DFT results

BaGe₇P₁₂(101̄1) slab (R3̄); r2SCAN+rVV10; γ_surf 0.7 J m⁻²
ScGaN2 (Pmc21); r2SCAN meta-GGA; magnetization M 0.0 Bohr magnetons per atom
La3Bi2Se (P-3m1), (10-12) surface; r2SCAN+rVV10; γ_surf 0.7 J m⁻²
Al₂SbP (I4̄2d); r2SCAN+rVV10, from the elastic constants; longitudinal elastic wave velocity of the polycrystalline aggregate 6.00 km s⁻¹; polycrystalline transverse sound velocity 3.40 km s⁻¹; ΘD (elastic) 385 K
HfCoGe (Pnma); r2SCAN meta-GGA; intermediate principal plasma energy normalized to the largest 0.83; solar absorptivity of a planar surface 50 %; visible light transmittance of a film 10 nm thick 24.2 %; plasmonic quality factor −ε1/ε2 at 555 nm 0.00; reflectance at 555 nm 49 %; 555 nm reflectivity contrast between light polarizations 4 points
AlFeMg₂PO₃ (P4/nmm); r2SCAN, with independent particles; extinction coefficient k of the film at 193 nm 1.07; refractive index n of the film at 193 nm 1.89; thickness giving an optical density (OD) of 3 at a wavelength of 193 nm 99 nm
silicon diselenide(101) slab (I4̄2d); r2SCAN+rVV10; γ_surf 0.7 J m⁻²
hcp Sc (P63/mmc); r2SCAN, with independent particles; extinction coefficient k of the film at 365 nm 2.30; refractive index n of the film at 365 nm 1.41
LiCaAs (Pnma); Boltzmann equation in r2SCAN; fraction of the phonon thermal conductivity carried by interband tunneling at 300 K (r2SCAN BTE) 3.00 %; max/min LTC anisotropy at 300 K (DFT-r2SCAN + BTE) 1.54; smallest eigenvalue of the κL tensor at 300 K (r2SCAN-BTE) 4.04 W/m·K; r2SCAN Boltzmann-equation mean phonon linewidth relative to frequency at 300 K 1.40 %; average lattice thermal conductivity at 300 K from the Boltzmann transport equation with r2SCAN 5.30 W/m·K
Zr₃GeSi(221) slab (Cmmm); r2SCAN meta-GGA; γ_surf 1.9 J m⁻²
NbTi₄C₃N₂ (R3̄m); r2SCAN meta-GGA; ρ(300 K) for 8 nm × 8 nm wire (r2SCAN, SOC-corrected where applicable) 27.6 μΩ cm; electron Drude lifetime τD at T = 300 K from r2SCAN, with spin–orbit correction if any 9.6 fs; Ziman resistivity ρe-ph at T = 77 K 1.11 μΩ cm; plasma frequency ωp (r²SCAN, with any spin-orbit correction) 5.18 eV; temperature coefficient of the phonon-limited resistivity at 300 K (r2SCAN, with any spin-orbit correction) 0.476 % per K; ρ_max/ρ_min over directions (r2SCAN, SOC-corrected where applicable) 1.96
Hg₂Mg₃Ba (C2/m); phonons alone in PBEsol, at 300 K; electron λ_mfp(300 K) 4.5 nm